Computed values

formula, case, functional, remark, principal ²⁷Al hyperfine value (smallest in size) [MHz], principal ²⁷Al hyperfine value (middle in size) [MHz], principal ²⁷Al hyperfine value (largest in size) [MHz]
α-Al₂O₃, "Cr_Al, charge +2, spin 1/2, about C1 symmetry, nucleus: Al with 6 O at 1.84 to 1.95 Å, 3.3 Å from the atom with the most spin", HSE06, the isotropic part lacks core polarization, 6.58, 6.80, 10.4